Calculated properties

A (11-20) slab of rhombohedral LuBiO3 (R3c) (slab thickness = 5.9 Å) was studied in r²SCAN, where its ionization potential equals 5.40 eV.
Within HISS, rhombohedral Mg2FeCo3 (R-3m) (remark: doubtful: the result may owe much to the strain of another method's geometry) is found to have an average DOS within approximately ±0.4 eV of the Fermi level of 0.215 states/eV per atom, a degree of spin polarisation around EF of 12.56 % and a maximum site-projected spin moment of 3.280 μB.
tetragonal Pd4Pt4Sn (I4/mmm) was studied in GGA-PBEsol, where its ΔEf equals -0.20 eV/atom.
A (10-10) surface slab of La2Pd6Al (≈10-Å-thick layer with the outermost La substituted by Ce, indices in the ordered crystal's lattice basis) was studied in GGA-PBEsol, where its degree of spin polarisation around EF equals 66.89 % and its maximum site-projected spin moment equals 0.805 μB.
Within HSE06+D3, a 2D sheet of monoclinic Ge2PtSe2Te2 (C2/m) (thickness 1 layer) is found to have an average nearest-neighbor distance of 2.508 Å, a thickness t measured between outermost atomic centres of 6.250 Å, a lattice parameter along the a axis of 3.789 Å and a unit cell dimension b of 11.28 Å.
A (10-10) slab of hexagonal barium iridate (P63mc) (slab thickness = 9.9 Å) was studied in GGA-PBEsol, where its workfunction equals 2.85 eV.
Within r2SCAN+D3(BJ)-ATM, the (001) surface of Ti6C2O (P42/mnm) (18.3 Å film) is found to have a workfunction of 3.16 eV.
Within r²SCAN, the (101) surface of Sc2HfRu3 (P4/mmm) (12.1 Å film) is found to have a computed energy gap of 0.00 eV.
Within HSE, a neutral vacant titanium site (VTi) in cubic TiW3 (Fm-3m) (32-atom simulation cell, W-rich chemical potentials) (remark: doubtful: it includes the strain energy of another functional's geometry) is found to have an energy of formation of 3.85 eV.
A (010) surface slab of Li2TlCl3 (≈8-Å-thick layer with the outermost Tl substituted by Cs, indices in the ordered crystal's lattice basis) was studied in HISS+SOC, where its computed minimum vertical band gap equals 5.506 eV.
Within GGA-PBEsol, a substitutional gallium impurity at the palladium site (GaPd) in β-PdCu (substituted fraction x = 1/16) is found to have a lattice parameter along the a axis of 2.959 Å, an average nearest-neighbor distance at the 8-coordinate dopant site of 2.545 Å and a relative change in volume per atom of -0.255 %.
tetragonal AuAg4Zn4 (I4/mmm) was studied in SCAN+rVV10 (remark: doubtful: it includes the strain energy of another functional's geometry), where its ΔEf equals -0.07 eV/atom.